Calculated properties

LaAlP2O8 (P-3, No. 147), at 600 kelvin by r²SCAN -> κ_ph ∥ a 2.2 W/m-K, κ_L,b 2.2 W/m-K, lattice thermal conductivity along the c axis 1.5 W/m-K